Calculated properties

Al3 Pd2 (P-3m1), freestanding 3 nm thick membrane with (10-10) surface orientation, made, 25 atomic layers, Al-terminated on both sides, T = 300 K, transport along [1-210], projected onto atomic spheres | r2SCAN | share of the ballistic conductance (layer 1 from the top, Al): 1.1 % | share of the ballistic conductance (layer 2 from the top, Al/Pd): 4.6 % | share of the ballistic conductance (layer 3 from the top, Al/Pd): 5.3 % | share of the ballistic conductance (layer 4 from the top, Al): 0.8 % | share of the ballistic conductance (layer 5 from the top, Al/Pd): 5.9 % | share of the ballistic conductance (layer 6 from the top, Al/Pd): 6.2 %
Al3 Ru2 (I4/mmm), Sn_{Al} defect, most favorable crystallographically distinct site, rich conditions limited only by the pure elements or spontaneous vacancies, no other intermetallics or compounds included | RPBE on r2SCAN geometries (remark: not checked against measurements) | solution energy (Ru-rich, Sn from bulk Sn): 0.07 eV | solution energy (Al-rich, Sn from bulk Sn): 1.19 eV
the reaction SiHCl3* → SiHCl2* + Cl* on Si-terminated tetragonal MoSi2(112) precovered with 8.1 CO per nm², 1.24 nm² cell | optB88-vdW//rev-vdW-DF2 (remark: the same calculation in rev-vdW-DF2 missed its lab check on clean surfaces' barriers; the surface itself rearranges; the layer rearranges into a lower form than its reference; an adsorbed state may be short-lived; the layer has a lower arrangement that the search missed; the barrier may be too high, as the path starts above the reactants' lowest state; counts from the reactant's rearranged layer; the top may be too high, as its layer is in a higher form than the reactant's; may include a further rebuilding of the surface; a lower path, on which other bonds change too, may exist) | activation barrier from the adsorbed reactant: 1.52 eV
magnesium and titanium co-doped AlN, hexagonal BN-like polymorph with planarity enforced, 8.33% and 8.33% of cation sites respectively, epitaxially strained to the (0001) plane of the wurtzite phase at +3% biaxial strain, single Al40Mg4Ti4N48 SQS | r2SCAN (remark: not checked against measurements) | energy relative to the wurtzite film: 131.0 meV per formula unit
wurtzite aluminium nitride, Ru_{Al} defect, charge 0, spin 1/2, about C1 symmetry, nucleus: Ru with 4 N at 2.01 to 2.10 Å, part of the defect and with the most spin | r2SCAN on HSE06 geometries (remark: not checked against measurements) | quadrupole coupling eQVzz/h of ¹⁰¹Ru: -131 MHz
monoclinic zirconium(IV) oxide, Ca_{Zr}–V_{O} center, charge -1, spin 1/2, on the O site with 3 Zr at a mean 2.09 Å, about C1 symmetry, nucleus: Zr with 6 O at 2.04 to 2.26 Å, with the most spin | DD-PBE0 on HSE06 geometries (remark: not checked against measurements) | quadrupole coupling eQVzz/h of ⁹¹Zr: -48.3 MHz
vapor-phase ligand metathesis of Mo(CH2CHCH2)4 with SiH2Cl2 giving Mo(CH2CHCH2)3Cl and SiH2ClCH2CHCH2 | transition-state theory with Eckart tunneling on ωB97M-V//ωB97X-D3(BJ) (remark: not checked against measurements; part of the path wasn't followed, so the barrier may be higher) | log10 of the rate constant in cm³ molecule⁻¹ s⁻¹ (100 °C, high-pressure limit): -30.6 | log10 of the rate constant in cm³ molecule⁻¹ s⁻¹ (200 °C, high-pressure limit): -27.2 | log10 of the rate constant in cm³ molecule⁻¹ s⁻¹ (300 °C, high-pressure limit): -25.0 | log10 of the rate constant in cm³ molecule⁻¹ s⁻¹ (400 °C, high-pressure limit): -23.4
reaction Ni(CH2CHCH2)Cp(g) + 3 CH3CH(CH3)OH(g) → Ni(s) + 3 CH3C(CH3)O(g) + 8/3 CH3CHCH2(g) | rev-vdW-DF2 (remark: this method missed its lab check, putting depositions too far uphill) | electronic reaction energy: -0.05 eV | reaction free energy with each gas at 1 bar (200 °C): -2.01 eV | reaction free energy with each gas at 1 bar (300 °C): -2.38 eV | reaction free energy with each gas at 1 bar (400 °C): -2.74 eV
(Si, Ce):ZrO2, antipolar orthorhombic Pbca, Si/(all cations) = 3.12%, Ce/(all cations) = 3.12%, zero external stress, random alloy modelled by one Zr30SiCeO64 SQS | PBEsol (remark: not checked against measurements) | shortest edge of the pseudocubic cell: 5.025 Å | middle edge of the pseudocubic cell: 5.083 Å | longest edge of the pseudocubic cell: 5.240 Å
amorphous InGaZnO4 of low density (5.24 g/cm³), In atom (bonded to 5 O; to 6 O without the defect; 2.57 Å from the defect) at an O vacancy (charge +2; the missing O was bonded to 1 In and 2 Ga; nearest metals Ga at 2.0 Å, In at 2.6 Å, Zn at 2.8 Å, Ga at 2.8 Å and Ga at 3.2 Å) | HSE06 on r2SCAN geometries (remark: such values missed their lab check, which had only other elements; a learned potential made the glass; includes a lasting rearrangement of the glass) | quadrupole coupling C_Q of ¹¹⁵In: 167 MHz
gaseous W(O)Me, name: methyloxotungsten | binary-encounter-Bethe (BEB) theory on G0W0 levels//ωB97X-D3(BJ) (remark: not checked against measurements) | peak total electron-impact ionization cross section: 10.7 Å² | electron energy at the peak of the ionization cross section: 72 eV
beta-Ga2O3 (C2/m), Ca on Ga's site next to Sn on Ga's site, in its lowest form at each charge | DD-r2SCAN (remark: not checked against measurements) | relaxation volume (charge 0): 17.8 Å³ | slope of the formation energy with tensile biaxial strain in the (001) plane (charge 0): -333 meV/% | slope of the formation energy with tensile strain under uniaxial stress along [100] (charge 0): -66 meV/%
fully NH-covered TiN(111), with NH on the N sites that continue the bulk lattice, surface N atom (bonded to 2 H and 3 Ti; donating 2 H bonds to N; 0.2 Å above the adsorbate-free surface's top heavy atom) beside adsorbed atomic H, θ = 1.08 nm⁻² | r2SCAN on r2SCAN+rVV10 geometries (remark: an idealized termination) | Bader charge of N (ground state): -1.47 e
reaction Ru(CH2CHCHCH2)(PhEt)* + O* → Ru(PhEt)* + CH2CHCHCH2O* on Ru(0001) precovered with 5.0 O per nm², 1.59 nm² cell, PhEt: ethylbenzene | rev-vdW-DF2 (remark: this method missed its lab check on clean surfaces' barriers; a pose with a barely broken bond is lower; an adsorbed state may be short-lived; the barrier may be far too high, as the path may not begin at the reactant's lowest pose; only an estimate, as no saddle converged) | activation barrier from the separately adsorbed reactants: 1.99 eV
bixbyite diindium trioxide, Mn_{In} defect, C2-symmetric In site, charge +1, 3 unpaired electrons, free-carrier scattering excluded, 1×10²⁰ defects cm⁻³ | HSE06 (partly with r2SCAN force constants) + T-matrix and Boltzmann transport (remark: the same calculation in r2SCAN missed its lab check on dopants that give free carriers; leaves out scattering by the defect's spin or reorientation) | lattice thermal conductivity at 300 K (with only the defect's mass change): 12.5 W/(m K)
AlH2(N(CH3)2) adsorbed on Al/Cu-terminated θ-CuAl2(101) | detailed balance with unit sticking on rev-vdW-DF2 (remark: this method missed its lab check on binding energies) | log10 of the desorption rate constant in s⁻¹ (200 °C): -2.6 | log10 of the desorption rate constant in s⁻¹ (300 °C): 0.9 | log10 of the desorption rate constant in s⁻¹ (400 °C): 3.4
ferroelectric LiTaO3 (R3c), vanadium (V, which isn't a vacancy) on Ta's site, with the pure elements as reservoirs | HSE06 (remark: a hybrid suits this metal reservoir poorly; not checked against measurements) | formation energy with Fermi level in mid gap: 2.69 eV | most stable charge with Fermi level in mid gap: 0.00 e | formation energy with Fermi level at valence band top (charge +4): -2.27 eV | formation energy with Fermi level at valence band top (charge +3): -1.22 eV | formation energy with Fermi level at valence band top (charge +2): 0.04 eV | formation energy with Fermi level at valence band top (charge 0): 2.69 eV
V2N (P-31m), interstitial B, most stable site, B next to 6 V and 1 N, host N displaced off the lattice sites, B taken from B2H6 with release of H2 | r2SCAN (remark: not checked against measurements; the lowest interstitial has a host atom off its site, which may take a high barrier to reach; in the undisturbed crystal it would dissolve less, bind to vacancies more strongly and perhaps move faster) | solution energy (without zero-point energy): 0.75 eV | solution energy (with zero-point energy): 0.44 eV
CoSi2 (Fm-3m), interstitial B, most stable site, B takes a site of Co and pushes that atom out, B next to 8 Si, host Co displaced off the lattice sites, B taken from α-rhombohedral B | r2SCAN+rVV10 on rescaled r2SCAN geometries (remark: not checked against measurements; the lowest interstitial has a host atom off its site, which may take a high barrier to reach; in the undisturbed crystal it would dissolve less, bind to vacancies much more strongly and perhaps move faster) | solution energy (without zero-point energy): 0.69 eV
cubic diamond (carbon), Pt_{C} defect, ground-state configuration in each charge state | HSE06 | change in formation energy at a hydrostatic volume change of -1.5% (charge -1, Fermi level at the valence band top): 670 meV | change in formation energy at a hydrostatic volume change of +1.5% (charge -1, Fermi level at the valence band top): -652 meV | change in formation energy at -2% biaxial strain in the (001) plane in the most favourable orientation (charge -1, Fermi level at the valence band top): 1435 meV | change in formation energy at +2% biaxial strain in the (001) plane in the most favourable orientation (charge -1, Fermi level at the valence band top): -1776 meV | change in formation energy at -1% strain under uniaxial stress along [110] in the most favourable orientation (charge -1, Fermi level at the valence band top): 332 meV | change in formation energy at +1% strain under uniaxial stress along [110] in the most favourable orientation (charge -1, Fermi level at the valence band top): -445 meV
H-terminated Si(100)-(2×1) with one H per dimer atom, reaction Si-H* + Sn(iPr)(NMe2)3 → Si-Sn(iPr)(NMe2)2* + HNMe2 (ligand exchange on a hydrogen-ended surface), simulation cell of area 1.18 nm² | r2SCAN+rVV10 (remark: not checked against measurements; includes a rearrangement after desorption) | overall barrier (largest rise from any state to a later one, desorption included): 0.34 eV
bare rutile SnO2(110), ordered monolayer of the carboxylic acid C5H10O2 (R-COOH → RCOO* + H*, R = butyl, H* on a surface anion), 3.11 × 10¹⁴ molecules/cm², 2 per cell | BEEF-vdW on rev-vdW-DF2 geometries (remark: this kind of calculation missed its lab check; sensitive to the slab's thickness; such changes were mostly too negative) | change in work function on coating (the step in the vacuum level, with no band bending): -1.71 eV
aqueous reaction in which H2O2 combined with HF oxidizes the silicon–silicon bond of SiH(SiH3)F-SiH3 (a molecular model of silicon), stepwise oxidation mechanism, with 3 additional explicit waters, etchant as a preformed complex at 1 M | LC-ωPBE-D3(BJ)/SMD//B3LYP-D4 (remark: this method missed its lab check; in ωB97M-V/SMD it lies below a neighboring minimum, so is no barrier from that side) | Gibbs energy of the first transition state relative to the separated reactants (Si-O forms and H transfer, 25 °C): 38.2 kJ/mol
reactant complex of the gas-phase oxidative addition CuCp + H2O → CuHCp(OH), S = 0 | PW6B95-D3(BJ)//ωB97X-D3(BJ) (remark: not checked against measurements) | enthalpy at 298 K relative to the separated reactants: -75.0 kJ/mol